When the reaction O-H* + HfCl4 → O-HfCl3* + HCl at a full inhibitor layer of butanethiol (bound by BuSH + OH* → C4H9S* + H2O; 3.1 per nm²) on amorphous Ta2O5 with 4.7 OH per nm² (1.27 nm² cell) is calculated with HSE06-D3(BJ)//r2SCAN+rVV10 (remark: not checked against measurements; an unconfirmed saddle; one patch of a glass that a learned potential made; the slab has a lower form), the saddle-point energy relative to the isolated reactants is -0.75 eV, the surface reaction barrier starting from the adsorbed state is 0.92 eV and the ΔE‡ shift of the TS level by the inhibitor (inhibited − uninhibited, best site on each) is 0.81 eV.
We ran ωB97M-V//ωB97X-D3(BJ) on the reaction RuF2(NH2)(g) + e⁻ → RuF(NH2)⁺(g) + F(g) + 2e⁻ (remark: not checked against measurements; a ground state's spin is unsure) and found that its 0 K thermochemical threshold energy is 12.69 eV.